[HISS] monoclinic HfO2, Ca substituting for Hf (Ca_Hf), net spin moment: 0 μB for charge 0, 1 μB for charge -1, metastable defect configuration for charge -1 (remark: one charge is never the lowest (negative U); such values missed their lab check): Franck–Condon shift d_FC in charge state -1, from the geometry of charge state 0 = 4.53 eV
[CCSD(T)//ωB97X-D3(BJ)] ligand redistribution InF3(g) + AlH(CH3)2(g) → InHF2(g) + Al(CH3)2F(g) (remark: not checked against measurements): enthalpy of reaction at 298 K = -179.9 kJ/mol
[rev-vdW-DF2] SiHMe3 adsorbed on bare Mo(110), coverage 0.89 per nm², reacted: split into SiC3H9 (on Mo) and H (on Mo), 1 Si-H bond opened (remark: the same calculation in r2SCAN+rVV10 missed its lab check; other products may be lower): reactive adsorption energy E_ads vs. gas-phase adsorbate (more negative = stronger binding) = -1.90 eV
[CCSD(T)//PBE0-D3(BJ)] gas-phase reaction cyclo[CH(CH3)CH2CH2CH2CH2CH2] → cyclo[CH(CH3)CH2CH2CHCHCH2] + H2 (remark: not checked against measurements): reaction enthalpy at 298 K = 119.4 kJ/mol
[detailed balance with unit sticking on rev-vdW-DF2] CH3CHCH2* on the Si-terminated RhSi(011) surface (MnP structure type, axes b < a < c) (remark: this method missed its lab check on binding energies): log10 of the desorption rate constant in s⁻¹ at 200 °C = 8.3, log10 of the desorption rate constant in s⁻¹ at 300 °C = 9.9, log10 of the desorption rate constant in s⁻¹ at 400 °C = 11.1
[HISS] interstitial H near the interface of SiO2 with the ±c faces of 4H-SiC, 4.7 Å into the 4H-SiC from interface 2, the C face, (000-1), of 4H-SiC against SiO2, bonded to 1 C + 1 Si at charge +1, bonded to 3 Si at charge -1 (remark: one site in one model; shallow levels aren't counted): lowest-formation-energy charge state with the Fermi level at the valence band edge of 4H-SiC = 1 e, stable charge state at the CBM of 4H-SiC = -1 e
[HSE06 band edges on the r²SCAN+rVV10 line-up] wurtzite Al0.67Sc0.33N(0001) film sandwiched between Hf-terminated HfN(111) electrodes under short-circuit conditions, monodomain ordered-alloy ferroelectric (zigzag minority-cation chains) 8 cation layers thick, B1 HfN constrained to its in-plane lattice, abrupt interfaces (remark: this method missed its lab check; a band edge is near the Fermi level in r2SCAN+rVV10, so carriers may spill into the film): E_C − E_F at the interface that the polarisation points away from = 1.03 eV, n-type Schottky barrier with polarisation pointing towards the interface = 0.57 eV, hole barrier Φ_h at the interface with negative bound polarization charge = 3.06 eV, hole SBH at the interface on the head side of the polarization vector = 3.52 eV
[ωB97M-V/SMD//B3LYP-D4 with no outer waters] aqueous [Sb(C6H4O2)(OH)(H2O)], seesaw, singlet, ligand bound by 2 phenolic O; ligand, in any protonation state: catecholate: lowest Wiberg bond order from Sb to the ligand's phenolic O = 0.57, highest Wiberg bond order from Sb to the ligand's phenolic O = 0.61, Wiberg bond index (WBI) between Sb and the hydroxo ligand = 0.70, Sb–OH₂ bond order (Wiberg) = 0.18